At the B3LYP-D4/C-PCM with 12 explicit outer waters level, [GeOF(OH)]2- in aqueous media (trigonal-pyramidal geometry, singlet state) shows a d_avg(Ge–F) of 1.969 Å, an average Ge–O distance to the oxo ligands of 1.788 Å, a mean Ge–O(hydroxo) distance of 1.957 Å, a number of H-bonds donated to outer-shell waters of 0.00 and a number of solute–outer water hydrogen bonds with the solute as acceptor of 6.